## tetragonal sodium lanthanum sulfide in I41/amd
r2SCAN results
ΔHf: -2.13 eV atom⁻¹

## rhombohedral BiCa2I in R-3m
r2SCAN results
ΔHf: -1.36 eV atom⁻¹